Computed values

Q: What does HSE give for interstitial W in monoclinic HfO2 (space group P21/c) (net spin 0 μB at charge +4 and 1 μB at charge +3) (remark: the spin is unsure; a lower electronic state was found; an unsure charge correction; the host also self-traps holes; such energies were too low in their lab check)?
A: The Eem^vert (h⁺ capture, initial q = +3) is 1.39 eV and the vertical absorption energy for exciting a valence band electron to the defect at charge +4 is 3.35 eV.

Task: estimate the PBEsol ΔSCF on r2SCAN+rVV10 geometries result for a surface F atom (bonded to Si, and to Ta of the adsorbate; 0.5 Å below the adsorbate-free surface's top heavy atom) beside intact adsorbed TaCl5 on low-cristobalite SiO₂(101) with surface fluorine at an areal density of 4.9 nm⁻² (θ = 0.61 nm⁻²) (remark: its lab check passed, but had no case like this).
Answer: F 1s core ionization energy (relative to the vacuum level of the surface with no adsorbate, calibrated using one experimental peak) 693.59 eV